DFT results

crystal & symmetry & system & functional & remark & result & measured \\
\hline
Sn2GeC5 & Amm2 & - & hybrid DFT (HSE06) & - & calculated minimum direct energy gap 0.585 eV & - \\
Al1 O8 Tl1 W2 & #164 & - & hybrid DFT (HSE06) & doubtful: two programs disagree under PBEsol & k (193 nm) 0.157 & - \\
normal spinel magnesium aluminum oxide & - & +1.5% [111] uniaxial strain & hybrid DFT (HSE06) & - & power reflection coefficient at 589 nm 5.832 %; 589 nm refractive index 1.637; k (589 nm) 0.000; 193 nm refractive index 1.797; k (193 nm) 0.000 & unstrained MgAl2O4 (spinel, Fd-3m): refractive index 1.719 (at 589 nm, artificial) \\
Ir1 Mo2 Ni1 Si2 & #216 & - & PBEsol+DMFT & - & largest persistent d-electron local moment in the paramagnet 0.393 μ_B; max. d-shell μ$_{inst}$ 1.821 μ_B; quasiparticle mass enhancement factor m*/m$_{b}$ 1.220 & - \\
Al1 Ba2 Zn1 & #44 & biaxially strained by -2.25% in the (100) plane, cell otherwise fixed & DFT-PBEsol & - & mean in-plane stress (negative in compression) -1.823 GPa & - \\
Co4 Cu3 & #139 & - & DFT (r2SCAN) & - & density of states within about 0.2 eV of the Fermi energy 0.620 states/eV per atom; spin polarization near E$_{F}$ -57.88 %; maximum spin magnetic moment on a single atom 1.802 μ_B & - \\
Al2 Sn4 Sr3 & #12 & - & optB86b-vdW & doubtful: it includes the strain energy of another functional's geometry & ΔH$_{f}$ -0.53 eV atom⁻¹ & - \\
ZrS3 & Cmcm & at 3 GPa & TPSS & - & calculated minimum direct energy gap 0.894 eV & ZrS3 (ZrSe3 type, P21/m) at ambient pressure: smallest direct gap 2.57 eV (single crystal, E perpendicular to b, optical absorption) \\
Cr1 Fe2 Rh1 & #119 & - & optB86b-vdW & doubtful & density of states within about 0.2 eV of the Fermi energy 1.075 states/eV per atom; Fermi velocity averaged over the Fermi surface 2.835 10⁵ m/s; spin polarization near E$_{F}$ -21.42 %; maximum spin magnetic moment on a single atom 2.140 μ_B & - \\
Fe1 Hf1 Pd6 & #123 & biaxial ε$_{∥}$ = -2.4%, (001) plane & DFT-PBEsol & - & total magnetic moment per atom 0.54 μB per atom & - \\
Ba1 Bi1 Y1 & #139 & - & DFT (r2SCAN) & - & unit cell dimension a 4.988 Å; lattice parameter c 18.29 Å; mass per unit volume 6.353 g/cc; mean nearest-neighbour (NN) spacing 3.437 Å & - \\
Al1 Cu3 Ga1 Hf2 Ni1 & #156 & biaxial ε$_{∥}$ = +1.5%, (0001) plane & DFT (r2SCAN) & - & atomic volume 15.0 Å^3/atom & - \\
germanium tetrahydride (GeH$_{4}$) & #217 & - & RPA@r2SCAN & - & ΔH$_{f}$ 0.12 eV atom⁻¹ & - \\
LaRuCrSi2 & I-4m2 & - & DFT-PBEsol & - & ΔH$_{f}$ -0.63 eV atom⁻¹ & - \\
Cu2GaBSe4 & Ama2 & - & PET-OMat-S (machine-learned potential) & - & ΔH$_{f}$ -0.24 eV atom⁻¹ & - \\
As1 Li6 P1 & #187 & - & hybrid DFT (HSE06) & - & calculated minimum direct energy gap 2.819 eV & - \\